| compound | case | functional | remark | result |
|---|---|---|---|---|
| tmm adsorbed on Al-terminated NiAl(100) | tmm: trimethylenemethane | rev-vdW-DF2 | this method missed its lab check | formation energy (against CH4(g) and H2(g)) 1.72 eV |
| Q³ α-cristobalite SiO<sub>2</sub>(101) surface (4.9 SiOH nm⁻²) | band of the antisymmetric C-H stretch of CH2 bonded to C and O (the higher in wavenumber of 2 such; one mode per cell) at the reacting site after the step O-HfCl3* + glycol → O-HfCl2(OCH2CH2OH)* + HCl (earlier: HfCl4 binds at O-H and loses Cl as HCl), 1.6 nm² cell | PBEsol | not checked against measurements; another conformer than in r2SCAN+rVV10; the product may have lower forms | infrared intensity (per cell, field normal to the surface) 0.4 km/mol |
| near-interface V_O–N defect in the m-HfO<sub>2</sub>(001)/a-SiO<sub>2</sub> stack | 0.7 Å into the monoclinic HfO2 from interface 1 | HSE06 | one site in one model | net spin moment (charge state 0) 1 μB; length of the N atom's shortest bond, to Si (charge state 0) 1.954 Å; intrinsic atomic orbital (IAO) charge of the N atom (charge state 0) -0.69 e; largest Hirshfeld spin of one atom, on N (charge state 0) 0.72 μB |
| aqueous-phase Si-H cleavage reaction between HF and the SiH(SiH<sub>3</sub>)<sub>2</sub>-H cluster representing silicon | 6 further explicit waters, etchant at 1 mol/L, associative path | LC-ωPBE-D3(BJ)/SMD//B3LYP-D4 | this method missed its lab check | Gibbs energy of the reactant complex relative to the separated reactants (25 °C) 27.9 kJ/mol; Gibbs energy of the first transition state relative to the separated reactants (Si-F forms and 2 H transfers, 25 °C) 80.5 kJ/mol; Gibbs energy of the intermediate relative to the separated reactants (adduct, 25 °C) 75.9 kJ/mol; Gibbs energy of the second transition state relative to the separated reactants (Si-H breaks and H transfer, 25 °C) 87.0 kJ/mol; Gibbs energy of the product complex relative to the separated reactants (25 °C) -18.7 kJ/mol |